Calculated properties

Within PBEsol, Ga10Ni2NbTaTi2 in I4/mmm, No. 139 is found to have an elastic constant C33 of 172.2 GPa, an elastic constant C44 of 65.52 GPa, a polycrystalline Poisson's ratio ν (Hill average) of 0.299, a speed of sound (longitudinal, polycrystalline) of 4.918 km/s, a vt (polycrystal) of 2.634 km/s and a Debye temperature derived from elastic moduli of 355.4 K.
NiIr6Ru in P4/mmm, No. 123 was studied in PBEsol, where its elastic constant C33 equals 585.1 GPa, its elastic constant C44 equals 248.1 GPa, its polycrystalline Poisson's ratio ν (Hill average) equals 0.249, its speed of sound (longitudinal, polycrystalline) equals 5.694 km/s, its vt (polycrystal) equals 3.293 km/s and its Debye temperature derived from elastic moduli equals 456.2 K.
Within r2SCAN, ZnHgCdS3 in P3m1, No. 156 is found to have an elastic constant C33 of 115.7 GPa, an elastic constant C44 of 16.56 GPa, a polycrystalline Poisson's ratio ν (Hill average) of 0.362, a speed of sound (longitudinal, polycrystalline) of 4.000 km/s, a vt (polycrystal) of 1.863 km/s and a Debye temperature derived from elastic moduli of 217.8 K.
Within PBEsol, TiLi2Ag2S4 in I-42m, No. 121 is found to have an elastic constant C33 of 61.67 GPa, an elastic constant C44 of 11.74 GPa, a polycrystalline Poisson's ratio ν (Hill average) of 0.352, a speed of sound (longitudinal, polycrystalline) of 4.350 km/s, a vt (polycrystal) of 2.079 km/s and a Debye temperature derived from elastic moduli of 255.6 K.
Within PBEsol+D3, BBr3 in P63/m (at 8 GPa) is found to have an elastic constant C33 of 79.22 GPa, an elastic constant C44 of 15.53 GPa and a polycrystalline Poisson's ratio ν (Hill average) of 0.292.
Within PBEsol, ZnHg3Mg2S6 in P3m1, No. 156 (on the lattice of Cd2Hg3ZnS6) is found to have an elastic constant C33 of 93.55 GPa, an elastic constant C44 of 16.21 GPa, a polycrystalline Poisson's ratio ν (Hill average) of 0.340, a speed of sound (longitudinal, polycrystalline) of 3.861 km/s, a vt (polycrystal) of 1.901 km/s and a Debye temperature derived from elastic moduli of 219.6 K.
AlTa3 in P4/mmm, No. 123 was studied in N12, where its elastic constant C33 equals 328.1 GPa, its elastic constant C44 equals 56.93 GPa, its polycrystalline Poisson's ratio ν (Hill average) equals 0.342, its speed of sound (longitudinal, polycrystalline) equals 4.513 km/s, its vt (polycrystal) equals 2.212 km/s and its Debye temperature derived from elastic moduli equals 287.6 K.
Within PBEsol, Al2Cu2NiPtTi2 in P-4m2, No. 115 is found to have an elastic constant C33 of 202.6 GPa, an elastic constant C44 of 105.5 GPa, a polycrystalline Poisson's ratio ν (Hill average) of 0.354, a speed of sound (longitudinal, polycrystalline) of 5.484 km/s, a vt (polycrystal) of 2.609 km/s and a Debye temperature derived from elastic moduli of 367.5 K.
Within PBEsol, PtPd5 in P-62m, No. 189 is found to have an elastic constant C33 of 316.5 GPa, an elastic constant C44 of 34.38 GPa, a polycrystalline Poisson's ratio ν (Hill average) of 0.394, a speed of sound (longitudinal, polycrystalline) of 4.532 km/s, a vt (polycrystal) of 1.894 km/s and a Debye temperature derived from elastic moduli of 260.5 K.
Al4NiCoRu2 in P4mm, No. 99 (on the lattice of Ru2PtNiAl4) was studied in r2SCAN, where its elastic constant C33 equals 301.6 GPa, its elastic constant C44 equals 105.7 GPa, its polycrystalline Poisson's ratio ν (Hill average) equals 0.235, its speed of sound (longitudinal, polycrystalline) equals 6.542 km/s, its vt (polycrystal) equals 3.848 km/s and its Debye temperature derived from elastic moduli equals 537.6 K.
Zn2PdIr2FeTi2 in P-4m2, No. 115 was studied in PBEsol, where its elastic constant C33 equals 269.4 GPa, its elastic constant C44 equals 122.1 GPa, its polycrystalline Poisson's ratio ν (Hill average) equals 0.325, its speed of sound (longitudinal, polycrystalline) equals 5.317 km/s, its vt (polycrystal) equals 2.707 km/s and its Debye temperature derived from elastic moduli equals 379.2 K.
CuKCs4O2Se in P4/mmm, No. 123 was studied in r2SCAN, where its elastic constant C33 equals 50.36 GPa, its elastic constant C44 equals 5.19 GPa, its polycrystalline Poisson's ratio ν (Hill average) equals 0.335, its speed of sound (longitudinal, polycrystalline) equals 2.873 km/s, its vt (polycrystal) equals 1.432 km/s and its Debye temperature derived from elastic moduli equals 146.7 K.